First-principles data

compound  case  method  remark  ΔE_vac relative to the adsorbate-free surface [eV]
SiO2 (amorphous, 4.1 surface OH per nm²)  intact adsorbed Ta(NMe2)5, θ = 0.69 nm⁻²  r2SCAN on r2SCAN+rVV10 geometries  one small patch, and a learned potential made the glass; the surface is metastable, as it has a lower form; at best metastable, as a reacted form is lower  -0.42
surface-hydroxylated m-HfO2(-111) (2.3 OH_t and 2.3 OH_br per nm²)  intact adsorbed EtSH, θ = 0.76 nm⁻²  r2SCAN on r2SCAN+rVV10 geometries  -  -0.30
bare Si(100) slab with p(2×2) dimer buckling  intact adsorbed EtSH, θ = 0.85 nm⁻²  r2SCAN on r2SCAN+rVV10 geometries  at best metastable, as a reacted form is lower  -0.74
bare a-InGaZnO4  intact adsorbed N2H4, θ = 0.86 nm⁻²  r2SCAN on r2SCAN+rVV10 geometries  one small patch, and a learned potential made the glass  -1.36
hydroxylated (-111) surface of monoclinic ZrO2 with 4.5 bridging OH groups per nm²  intact adsorbed Mo(CO)6, θ = 0.75 nm⁻²  r2SCAN on r2SCAN+rVV10 geometries  -  -0.23
pristine α-Al2O3(0001)  intact adsorbed CO, θ = 0.73 nm⁻²  r2SCAN on r2SCAN+rVV10 geometries  -  -0.36
β-Si3N4(0001) with 6.0 NH2 and 6.0 NH per nm²  adsorbed product of the step N-InMe2* + NH3 → N-InMe(NH2)* + CH4 (earlier: InMe3 binds at N-H and loses Me as CH4), coverage 0.67 per nm²  r2SCAN on r2SCAN+rVV10 geometries  the product may have lower forms  0.23